r2SCAN predicts that the (100) surface of K2Pd6Sb [C2/m] has an electron work function of 3.18 eV. the study of a defect (r2SCAN+rVV10, against HSE06's band edges) gives hydrogen in an interstitial position in potassium zinc antimonide KZnSb [P63/mmc] a defect formation energy E_f (EF at midgap, most favorable chemical potentials) of 1.00 eV. The DFT code (rVV10) predicts that beryllium zeolitic imidazolate framework with the CN group in the 2-position and hydrogen in the 4,5-positions has a bulk modulus under hydrostatic strain of 12.2 GPa, a n of 1.442 and an εs of 2.57. r2SCAN predicts that Rb3MoO4(OH) [C2] has a volume per atom of 18.8 Å³/atom. r2SCAN+rVV10 predicts that Nb3Sn7 [P-1] has a ΔEf of -0.09 eV atom⁻¹. r2SCAN gives Ti2Ta3AlC4 [P-6m2] a volume per atom of 12.0 Å³/atom. r2SCAN+rVV10 gives AuAlI4 [I-4] a computed E_gap of 2.77 eV. r2SCAN gives Mg2AlO2(BO3) [P2/m] a high-frequency dielectric constant ε∞ (r2SCAN) of 2.90. PBEsol gives the Si(111) surface with 2/3 ML of I and 1/3 ML of H (remark: counted from the hydrogen-terminated face) a surface stress change of -0.498 N/m. r2SCAN+rVV10 gives the cesium osmium phosphide CsOs2P2 [I4/mmm] a mass density of 8.58 g/cc, an energy of cohesion of 5.46 eV atom⁻¹ and a density of states at the Fermi level of 0.47 per eV per atom. r2SCAN+rVV10 gives ordered Cd0.5Zn0.5Se0.5S0.5 [P3m1] a magnetic moment per atom of 0.00 μ_B/atom. r2SCAN+rVV10 predicts that Y5H7Se4 [R3m] has a magnetic moment per atom of 0.00 μ_B/atom.